* HfIn3O6 (space group R-3, no. 148), (11-20) slab: r2SCAN workfunction 3.87 eV